First-principles data

## zinc tungstate in P2/c
DSH results
calculated lowest direct bandgap: 5.441 eV

## TiOsIn2 in F-43m
CAM-B3LYP results
calculated lowest direct bandgap: 2.248 eV

## AgLi$_4$Cl$_5$ in R3m, -1% uniaxial strain along [1-100]
hybrid DFT (HSE06) results
calculated lowest direct bandgap: 4.210 eV

## sodium disulfide in R3m, on the lattice of NaSe
hybrid DFT (HSE06) results
calculated lowest direct bandgap: 2.183 eV